With r2SCAN, we obtain for Pt6SnPb5 (R32) (-2.25% biaxial strain in the (0001) plane, other dimensions held) a DOS near EF (about ±0.4 eV) of 0.409 states/eV per atom, a strain energy Es of 18.34 meV atom⁻¹ and a half-trace of the in-plane stress tensor (compression negative) of -6.361 GPa.

Calculations on Y2LuAlO (#123) (pressurized to 15 GPa) with HSE06 (remark: without LO-TO splitting) yield a highest-frequency Γ mode without LO–TO splitting of 538 cm-1.